1. amorphous SiO2 with 4.1 OH per nm², tricarbonyl(trimethylenemethane)ruthenium adsorbed on a full inhibitor layer of pivalic acid (bound by tBuCOOH + OH* → C5H9O2* + H2O; 2.8 per nm²), less one molecule per cell,, 1.45 nm² cell: transition-state theory on rev-vdW-DF2//r²SCAN+rVV10 (remark: not checked against measurements; one patch of a glass that a learned potential made; the slab has a lower form; with estimated vibrations) Arrhenius parameter Ea of molecular desorption at 250 °C 0.53 eV, log10 of the molecular desorption rate constant in s⁻¹ at 150 °C 11.2, log10 of the molecular desorption rate constant in s⁻¹ at 250 °C 12.5
2. reaction Ru(acac)2(CO)2(g) + 2 O3(g) → Ru(s) + 12 CO(g) + 7 H2(g), acac: acetylacetonate: ωB97M-V with measured sublimation enthalpies (remark: this method missed its lab check) reaction enthalpy ΔH at T = 298 K -5.85 eV
3. freestanding (011)-oriented antipolar Pbca HfO2 thin film with a thickness of 8 cation layers, indexed on a 10.0 × 5.2 × 5.0 Å cell, with 3 H2O taken up on each face per 72 Å² cell: r²SCAN+rVV10 (remark: not checked against measurements) mean cation–anion bond length in cation layer 1 (numbered from the surface, average of the two faces) 2.088 angstrom, mean cation–anion bond length in cation layer 2 (numbered from the surface, average of the two faces) 2.133 angstrom, mean cation–anion bond length in cation layer 3 (numbered from the surface, average of the two faces) 2.131 angstrom, mean cation–anion bond length in cation layer 4 (numbered from the surface, average of the two faces) 2.133 angstrom
4. gas-phase dissociation PMe2(NHMe) → PMe2 + NHMe: ωB97M-V//ωB97X-D3(BJ) (remark: not checked against measurements) BDE at 0 K 3.24 eV